Formula  System  Method  Shortest adsorbate-to-substrate Ir–Al bond distance [angstrom]  Shortest iridium-iridium bond from adsorbate to surface [angstrom]  Shortest adsorbate-to-substrate Cl–Ir bond distance [angstrom]  Intra-adsorbate Ir–Cl bond length [angstrom]
IrCl adsorbed on the I-precovered (3.9 nm⁻²), Al/Ir-terminated IrAl(110) surface  1.02 nm² cell  rev-vdW-DF2  2.37  2.79  2.50  2.32